Formula	Symmetry	Case	Theory	Remark	Result
reaction 1/2 [ScI3]2(g) + 7/2 Si2Cl6(g) → ScSi(s) + 3 SiCl4(g) + 3 SiCl3I(g)	-	-	optB88-vdW//rev-vdW-DF2	this method missed its lab check, putting depositions too far uphill	ΔE_el for the reaction 1.49 eV; Gibbs reaction energy at 200 °C, all gases at 1 bar each 0.26 eV; Gibbs reaction energy at 300 °C, all gases at 1 bar each 0.04 eV; Gibbs reaction energy at 400 °C, all gases at 1 bar each -0.17 eV
Zr-O bond breaking by HF2⁻(aq) in ZrO2 modeled as a Zr(OH)3-OZr(OH)3 cluster	-	+1 explicit H₂O, etchant 1 mol/L, metal coordinates the incoming group first	LC-ωPBE-D3(BJ)/SMD//B3LYP-D4	this method missed its lab check; in ωB97M-V/SMD it lies below a neighboring minimum, so is no barrier from that side; includes the metal's uptake of water; the metal may hold too few waters; with so few waters the separated reactants lie too high, so the etchant seems too reactive; forms with a further bridge, which can be much lower, were left out	TS4 Gibbs energy ΔG referenced to the separate reactants at 25 °C (Zr–O bond rupture) -65.0 kJ/mol
MoSi2	I4/mmm	dissolved Zr, rich limits set by the pure elements or spontaneous vacancies, ignoring other compounds	PBEsol on r2SCAN geometries	the same calculation in r2SCAN missed its lab check; may not be converged with the cell's size; this route is in doubt	Q (V_Mo mechanism, equilibrium, Mo-rich, from the most stable site) 9.73 eV; equilibrium activation energy Q for diffusion via Mo vacancies in the Si-rich limit, measured from its lowest-energy site 7.93 eV
Ru2Al3	I4/mmm	In migration by the vacancy mechanism, on Al's site, paired with a vacancy of Al, rich limits set by the pure elements or spontaneous vacancies, ignoring other compounds	r2SCAN	this method missed its lab check; an upper bound; diffusion in real samples may be far faster	E_a for diffusion, equilibrium c_v, Ru-rich 3.21 eV; E_a for diffusion, equilibrium c_v, Al-rich 4.48 eV
gas-phase reaction Hf(MeCp)2(CH3)2 + Si(NH2)4 → Hf(MeCp)(CH3)2(NH2) + Si(NH2)3(cyclo[C(CH3)CHCHCHCH])	-	second reactant: a molecular model of an amino group; surface modeled: silicon nitride	ωB97X-D3(BJ)	another of the model's groups binds in the highest saddle, which may lie too low	entropy of the singlet transition state relative to the separated reactants at 298 K and 1 bar -193.6 J/(mol K); zero-point energy correction to the activation enthalpy from separated reactants (singlet pathway) 6.5 kJ/mol
gas-phase ligand exchange between HfH2F2 and SiH4 to form HfH3F and SiH3F	-	-	ωB97X-D3(BJ)	-	r(Hf–H) for the bond formed in the first product 1.85 Å; Mayer bond order of the new Hf-H bond in the first product 0.96; first product's Hirshfeld charge on hafnium 0.81 e; d(Si–F) of the new bond in the second product 1.61 Å; Mayer bond order of the new Si-F bond in the second product 1.06; Hirshfeld charge at the Si center of the second product 0.43 e
single O atom inserted into amorphous Zr41Si11N48	-	single supercell, lowest-energy position, d(Zr) = 2.13, 2.16, 2.18, 2.24 Å	r2SCAN	a most stable site has a host atom moved to another place, and a lower one may have been missed; a learned potential made the glass	lowest of the three normal-mode frequencies of oxygen in a rigid host 381 cm^-1; second-highest of the three vibrational frequencies of O in the frozen host 440 cm^-1; vibrational frequency ν_max of O (highest of 3 modes, fixed host) 510 cm^-1
amorphous oxide with a metal composition of In:Ga:Zn = 3:1:1	-	O atom (bonded to 3 In and 1 Ga; 3.02 Å from the defect) at interstitial H (charge -1; as a hydroxyl; nearest metals Ga at 2.5 Å, In at 2.7 Å, Ga at 2.7 Å, In at 2.9 Å and Ga at 3.1 Å)	r2SCAN	not checked against measurements; a learned potential made the glass; it may ionize in a larger cell; metals trap two of the electrons, and in HSE06 such forms are almost never as stable as charge +1; includes a lasting rearrangement of the glass; without the cell's charged background, about 0.2 eV higher per unit of positive charge; with the core hole its sign may differ	O 1s BE shift (initial state only) vs. mean O BE of the defect-free film 0.14 eV; initial-state O 1s core-level binding energy shift relative to the same atom in the defect-free structure -0.32 eV
PH3 adsorbed on a clean amorphous HfO2 surface	-	molecular adsorption, coverage 0.84 nm⁻²	rev-vdW-DF2//r2SCAN+rVV10	not checked against measurements; one small patch, and a learned potential made the glass	energy of adsorption, negative when adsorption is favorable -0.98 eV
CaF2	Fm-3m	Y on Ca's site next to a vacancy of Ca, charge -1, atom: F with 3 Ca at 2.25 Å, 2.6 Å from the defect	HSE06 ΔSCF on r2SCAN geometries	such values missed their lab check, which had only other elements	F 1s BE shift vs. pristine crystal -1.24 eV
O interstitial near the Al2O3/Al0.25Ga0.75N(0001) interface	-	0.9 Å into the amorphous Al2O3 from interface 1, the Ga face, (0001), of Al0.25Ga0.75N against Al2O3, bonded to 3 Al at charge +1, bonded to 3 Al at charge -2	TASK	one site in one model; a metastable level in HSE06; the same calculation in HSE06 missed its lab check	thermodynamic charge transition level ε(-1/-2) referenced to the Al0.25Ga0.75N valence band maximum 1.06 eV
GaAlAs2:Te (P-4m2, [Te] = 3.4×10²⁰ cm⁻³, 1.56% of As sites)	-	ordered alloy, periodically repeated neutral dopants, lattice constants fixed at the undoped r2SCAN values, no SOC	r2SCAN	not checked against measurements	number of free electrons per dopant atom 1
the reaction Zr(MeCp)* + H* → Zr* + MeCpH* on Al-terminated D023-ZrAl3(110)	-	MeCpH: 1-methylcyclopentadiene	harmonic transition-state theory on optB88-vdW//rev-vdW-DF2	the same calculation in rev-vdW-DF2 missed its lab check on barriers; the path's real top is probably higher; a lower minimum lies just before the saddle; only an estimate, as no saddle converged	log10 of the forward rate constant in s⁻¹ at 200 °C, per site at unit coverages -19.1; log10 of the forward rate constant in s⁻¹ at 300 °C, per site at unit coverages -13.5; log10 of the forward rate constant in s⁻¹ at 400 °C, per site at unit coverages -9.6
layered hexagonal (held flat) GaN with Zn on 12.5% of the cation sites and W on 4.17% of the cation sites	-	stress-free, one quasi-random Ga40Zn6W2N48 cell	r2SCAN+rVV10	not checked against measurements	unit-cell dimension a 3.316 Å; c 4.729 Å
reaction of ScBr3 with CH3CH2OH to form Sc(CH3CH2O)Br2 and HBr in the gas phase	-	-	PW6B95-D3(BJ)//ωB97X-D3(BJ)	the same calculation in ωB97M-V missed its lab check on transition metals' reaction enthalpies	heat of reaction ΔH at 298 K 8.2 kJ/mol
single Ga atom adsorbed on monolayer 1T-PtSe2	-	-	HSE06//r2SCAN+rVV10	the same calculation in r2SCAN+rVV10 missed its lab check on barriers; the program warned about an electronic state; may depend on the cell and k-mesh	hopping barrier along the easiest diffusion direction 0.156 eV